Calculations on the ligand transfer F* + TiCl4 → Cl* + TiFCl3, which hands Cl to a top Cd atom (originally bonded to 7 F) on (111) surface of CdF2 (1.50 nm² surface cell) with ωB97M-V//r2SCAN+rVV10 (remark: r2SCAN+rVV10 missed its lab check on barriers; a higher saddle may lie on the way) yield a forward activation barrier starting from the adsorbed reactant of 0.53 eV, a transition state energy with respect to the separated reactants of -1.02 eV and a reverse activation barrier relative to the adsorbed products of 1.10 eV. Calculations on the etch step (*Si)(*SiH)2Si• + CHF3(g) → (*Si)(*SiH)2SiF + CHF2(g) (the dangling bond taking F from CHF3) on Si(110) surface with each topmost Si atom bonded to one H atom (1.25 nm² surface cell) with rev-vdW-DF2//r2SCAN+rVV10 (remark: r2SCAN+rVV10 missed its lab check on barriers; semilocal DFT tends to lower or remove radicals' barriers) yield an E(TS) − E(adsorbed reactants) of 0.97 eV, a TS energy relative to isolated reactants of 0.80 eV, an Ea,rev (from adsorbed products) of 1.21 eV and an overall activation barrier including desorption (largest uphill energy difference from any state to a later one) of 0.97 eV. Calculations on the reaction H2 → H* + H* (dissociative adsorption) on bare RuO2(110) (1.18 nm² cell) with r2SCAN+rVV10 (remark: this method missed its lab check on barriers; r2SCAN+rVV10's magnetism here may be an artefact) yield a surface reaction barrier from the adsorbed reactant, E_act of 0.38 eV, an ETS relative to separated reactants of -0.12 eV and a reverse reaction barrier of 0.98 eV. With r2SCAN+rVV10, we obtain for the reaction O-AlMeCl* + H2O2 → O-AlCl(OOH)* + CH4 (co-reactant's ligand exchange; following O-H* + AlMe2Cl → O-AlMeCl* + CH4; the grafted Al is bonded to one O and one OH of the surface) on (101) surface of α-cristobalite SiO2 with 4.9 Q³ silanols per nm² (1.63 nm² supercell) (remark: this method missed its lab check on barriers) an E(TS) − E(adsorbed reactants) of 1.07 eV, a TS energy relative to isolated reactants of 0.12 eV and an activation barrier for the reverse reaction, starting from the adsorbed products of 1.87 eV. Calculations on the etch step (*Ge)GeHCl2 + H2O(g) → *GeH + GeHCl2(OH)(g) (H2O breaking the last Ge-Ge back bond) on Ge(111) surface with each topmost Ge atom bonded to one H atom (1.25 nm² surface cell) with rev-vdW-DF2//r2SCAN+rVV10 (remark: r2SCAN+rVV10 missed its lab check on barriers) yield an E(TS) − E(adsorbed reactants) of 1.75 eV, a TS energy relative to isolated reactants of 1.51 eV and an Ea,rev (from adsorbed products) of 1.21 eV. Calculations on the ligand transfer F* + SiCl4 → Cl* + SiFCl3, which hands Cl to a top Al atom (originally bonded to 2 O and 2 F; already with 1 Cl in place of as many F) on fluorinated α-Al2O3(0001), θ(F) = 10.2 nm⁻² (1.37 nm² surface cell) with HSE06-D3(BJ)//r2SCAN+rVV10 (remark: r2SCAN+rVV10 missed its lab check on barriers; a lower path may exist; the starting surface has a lower form) yield a forward activation barrier starting from the adsorbed reactant of 1.76 eV, a transition state energy with respect to the separated reactants of 1.33 eV and a reverse activation barrier relative to the adsorbed products of 1.02 eV. Calculations on the etch step (*N)3SiF + HCl(g) → (*N)2SiClF + *NH (HCl breaking the Si-N back bond) on β-Si3N4(10-10) with 4.5 NH2 and 4.5 NH per nm² (1.32 nm² cell) with HSE06-D3(BJ)//r2SCAN+rVV10 (remark: r2SCAN+rVV10 missed its lab check on barriers; a higher saddle may lie on the way; a proton is already shared or passed in the adsorbed state) yield an E(TS) − E(adsorbed reactants) of 2.24 eV. Calculations on the reaction La-O + H2S → La-SH + H-O of one molecule with one La-O bond in amorphous La2Si2O7 (at the bond with the lowest transition state found) with r2SCAN on r2SCAN+rVV10 geometries (remark: barely checked against measurements; a learned potential made the glass; probably about 0.2 eV too low, to judge by coupled cluster on molecules; the search is unsure in glasses with a metal; the molecule may have easier ways to react; the attacked bond doesn't fully break) yield an activation barrier ΔE‡ referenced to the molecule's most stable precursor state at the bond of 0.18 eV. With ωB97M-V//r2SCAN+rVV10, we obtain for the reaction C2H4(g) → C2H4* (addition to dangling bonds; one C atom bonds to each site) at two top atoms that face each other across a trough (bare C and bare C) on otherwise H-passivated C(110) diamond surface (1.07 nm² surface cell) (remark: r2SCAN+rVV10 missed its lab check on barriers) a surface reaction barrier from the adsorbed reactant, E_act of 0.48 eV, an ETS relative to separated reactants of 0.26 eV, a reverse reaction barrier of 4.40 eV and an overall kinetic barrier (largest cumulative energy climb between any state and a later one) of 0.48 eV. Calculations on the ligand transfer Cl* + Sn(acac)2 → acac* + SnCl(acac), which hands acac to a top Cu atom (originally bonded to 4 Cl) on (001) surface of CuCl2 (1.67 nm² surface cell) with r2SCAN+rVV10 (remark: this method missed its lab check on barriers; a lower magnetic state may exist; a lower path may exist; a spin crossing wasn't calculated; its electronic state is in doubt; no saddle was found; the gas is oxidised by the surface as it binds; the product has a lower form) yield a forward activation barrier starting from the adsorbed reactant of 4.02 eV. Calculations on the etch step H(g) → H (on the site's own Si), with the surface's Si-Ge parted (the first reaction of H• near the Si-Ge back bond of (*Ge)(*GeCl)(*Si)SiCl) on Si0.5Ge0.5(100)-(2×1) with its dimer atoms each bearing one Cl (1.22 nm² surface cell) with rev-vdW-DF2//r2SCAN+rVV10 (remark: r2SCAN+rVV10 missed its lab check on barriers; another bond may react more easily; one random arrangement of the alloy; semilocal DFT tends to lower or remove radicals' barriers; the saddle may be that of another motion) yield a forward activation barrier starting from the adsorbed reactant of 0.00 eV, a transition state energy with respect to the separated reactants of -0.06 eV, an Ea,rev of 1.40 eV and an overall barrier height, max(Ej − Ei) for state j after state i of 0.00 eV. With RPBE//r2SCAN+rVV10, we obtain for the reaction OH* + EtOH → OEt* + H2O (surface group's replacement) on hexagonal wurtzite ZnO(0001) surface hydroxylated with 5.6 bridge-bonded OH per nm² (1.08 nm² surface cell) (remark: not checked against measurements; a barrierless path may exist; a higher saddle may lie on the way; a lower path may exist; the polar slab has an unscreened field; the product isn't quite the equation's; the saddle covers only a later part of the step) an activation barrier relative to the start of the reaction pathway of 0.03 eV, an ETS relative to separated reactants of -0.35 eV and an overall barrier height, largest energy difference between any state and a later, higher one, counting desorption of 0.57 eV. Calculations on the reaction B2H6(g) → BH3* + BH3(g) (dissociative adsorption; one BH3 stays on the Ge atom) at the two atoms of one dimer (bare Ge and bare P) on otherwise H-covered Ge(001) with a (2×1) reconstruction (2.56 nm² surface cell) with HSE06-D3(BJ)//r2SCAN+rVV10 (remark: r2SCAN+rVV10 missed its lab check on barriers; a lower path may exist; no saddle was found) yield a surface reaction barrier from the adsorbed reactant, E_act of 1.65 eV. With HSE06-D3(BJ)//r2SCAN+rVV10, we obtain for the etch step *AsH2 + *AsH → *As + AsH3(g) (AsH3 forming from AsH2 and a neighbouring AsH; once the site has reacted with 3 HBr) on bare InAs(110) (1.57 nm² cell) (remark: not checked against measurements; a higher saddle may lie on the way; the initial surface may have a lower form) an activation energy of 1.52 eV and a reverse activation barrier relative to the adsorbed products of 0.60 eV. With PBE0-D3(BJ) on r2SCAN+rVV10 geometries, we obtain for the reaction P=O + HCl → P(Cl)-OH of one molecule with one P=O bond in phosphorus-doped oxide (PSG) with 1 P per 8 Si (Si32P4O74 cell) (at the bond with the lowest TS energy found) (remark: barely checked against measurements; the glass is a bond-switching model; probably about 0.2 eV too low, to judge by coupled cluster on molecules) an activation barrier ΔE‡ referenced to the molecule's most stable precursor state at the bond of 1.15 eV. With r2SCAN+rVV10, we obtain for the reaction CH3* + H* → CH4(g) (recombinative desorption) at two bonded surface atoms (In-CH3 and N-H) on otherwise bare InN(11-20) (1.40 nm² surface cell) (remark: this method missed its lab check on barriers; a higher saddle may lie on the way; the saddle covers only a later part of the step; the surface rearranged as it relaxed) an activation energy of 1.64 eV.